Calculated properties

Crystal, Symmetry, Case, Theory, Remark, "Formation energy of the highest transition state for Mg migration, referenced to bulk Mg [eV]"
hexagonal zirconium diboride, P6/mmm, Mg interstitial migration, optB86b-vdW on r2SCAN geometries, not checked against measurements; may not be converged with the cell's size, 12.36